N2SeS2O2 (C2/c)
functional: r2SCAN+rVV10
lattice energy: 92.0 kJ/mol